First-principles data

formula & symmetry & method & remark & ω_max(Γ) [cm⁻¹] \\
\hline
SrHg₂In₂ & I4/mmm, tetragonal & GGA-PBEsol & without LO-TO splitting & 129 \\
CuInSi₂O₆ & R32, rhombohedral & GGA-PBEsol & without LO-TO splitting & 804 \\